DFT results

Ce6Mg23P (Fm-3m) by r²SCAN => unscreened plasma energy of free electrons 2.02 eV, lowest plasmon 11.06 eV, plasmonic quality −ε1/ε2 at 633 nm 0.50, sunlight absorbed by an opaque piece 34 %, daylight through a 10 nm film 27 %, mean interband ε2 from 800 to 2500 nm 55
NbCo2Ir (P4/mmm) by r²SCAN => unscreened plasma energy of free electrons 4.59 eV, lowest plasmon 15.10 eV, sunlight absorbed by an opaque piece 37 %, daylight through a 10 nm film 7 %, width of hyperbolic range 0.00 eV, mean interband ε2 from 800 to 2500 nm 30
Y4PtGa3 (Pmm2) by r²SCAN => unscreened plasma energy of free electrons 2.59 eV, least unscreened plasma energy over polarisations 1.39 eV, lowest plasmon 13.56 eV, plasmonic quality −ε1/ε2 at 633 nm 0.16, sunlight absorbed by an opaque piece 45 %, daylight through a 10 nm film 36 %
ScMg2Ru (Immm) by r²SCAN => unscreened plasma energy of free electrons 3.82 eV, least unscreened plasma energy over polarisations 2.85 eV, lowest plasmon 12.83 eV, sunlight absorbed by an opaque piece 43 %, daylight through a 10 nm film 22 %, width of hyperbolic range 0.00 eV
Co5SiB2 (I4/mcm) by r²SCAN => unscreened plasma energy of free electrons 3.54 eV, least unscreened plasma energy over polarisations 3.38 eV, lowest plasmon 23.45 eV, sunlight absorbed by an opaque piece 44 %, daylight through a 10 nm film 23 %, width of hyperbolic range 0.00 eV
Ba3RhC4 (C2/m) by r²SCAN => unscreened plasma energy of free electrons 2.42 eV, least unscreened plasma energy over polarisations 1.89 eV, lowest plasmon 0.91 eV, width of clear window above plasmon 0.00 eV, sunlight absorbed by an opaque piece 67 %, daylight through a 10 nm film 40 %
CaMn3Ga4O12 (Im-3) by r2SCAN+U => unscreened plasma energy of free electrons 1.28 eV, lowest plasmon 20.39 eV, sunlight absorbed by an opaque piece 85 %, daylight through a 10 nm film 94 %, mean interband ε2 from 800 to 2500 nm 2.7
Ca2AuSn (Fm-3m) by r²SCAN => unscreened plasma energy of free electrons 4.87 eV, lowest plasmon 11.23 eV, plasmonic quality −ε1/ε2 at 633 nm 0.48, sunlight absorbed by an opaque piece 40 %, daylight through a 10 nm film 34 %, mean interband ε2 from 800 to 2500 nm 22